r²SCAN run on tetragonal Sr₂AgCu₂V₃O₁₂ in I4₁/a, #88 finished: modulus of elasticity in shear = 35 GPa, tensile modulus = 93 GPa